Calculated properties

monoclinic (P21/c) HfO2 with Y on 12.5% of the cation sites and compensating vacancies on 3.12% of the O sites (clamped to the polar phase's (001) plane at 0% biaxial strain, in its own lowest orientation, one quasi-random Hf28Y4O62 cell) was studied in r2SCAN+rVV10, where its volume/cation equals 34.72 Å³ and its average biaxial film stress σ_f (compressive negative) equals -1.2 GPa.